At the HSE06 with spin–orbit coupling level, p-type carriers in Rb3(B12H12)Cl (space group R-3m, No. 166) (remark: The holes are so heavy that they may hop rather than move in bands, which the calculation assumes) shows a Seebeck coefficient at 900 K and a carrier concentration of 1e+18 cm⁻³ of 838 uV/K, a Seebeck coefficient at 900 K and a carrier concentration of 1e+19 cm⁻³ of 639 uV/K, a Seebeck coefficient at 900 K and a carrier concentration of 1e+20 cm⁻³ of 441 uV/K and a Seebeck coefficient at 900 K and a carrier concentration of 1e+21 cm⁻³ of 242 uV/K.
According to r2SCAN0, Mn5Si3-type pentatitanium trisilicide has a formation energy from the elements of -0.82 eV/atom. As measured, Ti5Si3 (P63/mcm) has a formation enthalpy of -579 kJ/mol (hexagonal).
At the DFT-r2SCAN level, ε-oxovanadium(V) phosphate (space group Cc, No. 9) shows an RMS atomic displacement (V, a axis, 298 K) of 0.070 Å, a root-mean-square displacement of vanadium atoms along b at 298 K of 0.078 Å, a root mean square atomic displacement (V, ∥ c, 298 K) of 0.072 Å, an RMS atomic displacement (P, a axis, 298 K) of 0.066 Å, a root-mean-square displacement of phosphorus atoms along b at 298 K of 0.069 Å and a root mean square atomic displacement (P, ∥ c, 298 K) of 0.067 Å.
At the r2SCAN with HSE06 band edges level, vanadium on the Te site in BaV2TeO8 (space group P2_1/c, No. 14) (at the chemical potential limit most favorable to the defect) shows an E_form at the VBM (q = +1) of -0.83 eV, an E_form at the VBM (q = 0) of 0.92 eV and an E_form at the VBM (q = -1) of 3.39 eV.
At the r2SCAN+rVV10 level, IrMoSe4 (space group P1) shows an electron effective mass along a direction 21° from [10−1] of 1.6 m0, an electron effective mass along a direction 8° from [101] of 3.1 m0 and a m_e* at 12° from the (010) plane normal of 4.6 m0.
According to r2SCAN+U+rVV10, K6Co3Cl14 (space group P1, No. 1) has an effective mass of electrons of 45.00 m0.
At the HSE06 with spin–orbit coupling level, p-type carriers in Ir2ZnB2 (space group I4/mmm, No. 139) shows a Seebeck coefficient at 900 K and a carrier concentration of 1e+18 cm⁻³ of 19 uV/K, a Seebeck coefficient at 900 K and a carrier concentration of 1e+19 cm⁻³ of 20 uV/K, a Seebeck coefficient at 900 K and a carrier concentration of 1e+20 cm⁻³ of 23 uV/K and a Seebeck coefficient at 900 K and a carrier concentration of 1e+21 cm⁻³ of 37 uV/K.
According to r2SCAN+rVV10 with HSE06 band edges, Mn on the Mg site (Mn_Mg) in ordered Mg0.25Hg0.25Zn0.5Se (space group I-42m, No. 121) (at the chemical potential limit most favorable to the defect) has a formation energy (E_F = E_g/2) of 0.01 eV.
At the r2SCAN with HSE06's shift level, a-Te0.8In0.2 shows a calculated band gap energy by the Tauc method of 0.870 eV and an index of refraction (n) for 1550 nm light of 3.931.
At the DFT-r2SCAN level, MnIr2Ga4 (space group R-3m) shows an EFG tensor eigenvalue V_zz for Ir of 3.54 ×10²¹ V/m² and an Ir quadrupolar asymmetry parameter η_Q of 0.00.
At the DFT-HSE06 level, H at an interstitial site (H_i) in chalcopyrite GaSb0.5As0.5 shows a (-/+) transition level above the valence band of 0.64 eV and a (-/+) transition level below the conduction band of 0.43 eV.
At the r2SCAN with spin–orbit coupling level, LaSeF (space group P63/mmc) shows an undoped electrical conductivity over relaxation time at 900 K of 1.9e-05 ×10¹⁸ per Ω m s.
According to r2SCAN with HSE06 band edges, Cu at an interstitial site (Cu_i) in moganite (silicon(IV) oxide) has a relaxation energy for hole capture in charge state -1 of 1.41 eV and a FWHM at 300 K of the luminescence from hole capture by a centre of charge -1 of 0.79 eV.
According to DFT-r2SCAN, iridium-193 Mössbauer spectra of ordered Hf0.5Ti0.5CoIrZn (space group P-4m2, No. 115) has a quadrupole splitting ΔE_Q of Ir of -0.20 mm/s, an EFG tensor eigenvalue V_zz for Ir of -1.23 ×10²¹ V/m² and an Ir quadrupolar asymmetry parameter η_Q of 0.47.
At the r2SCAN with spin–orbit coupling level, MnIr3 (space group I4/mmm, No. 139) shows a magnetocrystalline anisotropy K of -2.25 MJ/m³ and a magnetocrystalline anisotropy (MCA) of -0.78 meV per magnetic atom.
At the HSE06 with spin–orbit coupling level, Rh2WO6 (space group P4_2/mnm, No. 136) shows an intrinsic σ/τ along the a axis at 600 K of 8.4e-05 ×10¹⁸ per Ω m s and an intrinsic electrical conductivity in the c direction divided by the relaxation time at 600 K of 8.6e-05 ×10¹⁸ per Ω m s.
At the DFT-r2SCAN level, α-VIr shows an EFG tensor eigenvalue V_zz for Ir of 5.61 ×10²¹ V/m² and an Ir quadrupolar asymmetry parameter η_Q of 0.62.
At the GW (G0W0@r2SCAN) level, ordered CuGa0.75Al0.25Se2 (space group P1, No. 1) shows a calculated electronic band gap E_g with SOC included of 1.57 eV.
According to DFT-r2SCAN, Ag2AuZn7 (space group Cm, No. 8) has an EFG tensor eigenvalue V_zz for Au of 11.1 ×10²¹ V/m², an Au quadrupolar asymmetry parameter η_Q of 0.38, a magnitude of e²qQ/h at the Au site of 147 MHz and a frequency of the uppermost Au NQR line of 75.3 MHz.
According to r2SCAN with HSE06 band edges, interstitial Nb (Nb_i) in tetragonal yttrium orthoniobate (space group I4_1/a, No. 88) has a ZPL position for hole capture by a center of charge +3 of 2.83 eV, a relaxation energy for hole capture in charge state +3 of 1.44 eV, an emission peak energy for radiative hole capture in charge state +3 of 1.39 eV and a FWHM at 300 K of the luminescence from hole capture by a centre of charge +3 of 0.79 eV.
According to DFT-r2SCAN, Y4Mg3Pt2 (space group P2/m, No. 10) has an EFG tensor eigenvalue V_zz for Pt of 27.3 ×10²¹ V/m² and a Pt quadrupolar asymmetry parameter η_Q of 0.66.
According to DFT-r2SCAN, NiRhPt2 (space group P4/mmm, No. 123) has an EFG tensor eigenvalue V_zz for Pt of -4.20 ×10²¹ V/m² and a Pt quadrupolar asymmetry parameter η_Q of 0.42.
According to r2SCAN+rVV10 with HSE06 band edges, monolayer BiOCl on Pb(111) (remark: this method failed a lab check: a barrier's change between two contacts, against spectra) has a barrier height Φ_Bn of -0.44 eV.
According to HSE06 with spin–orbit coupling, Ba2Zn2Sb2O (space group P6_3/mmc, No. 194) has a S_a (undoped, 600 K) of -29 uV/K.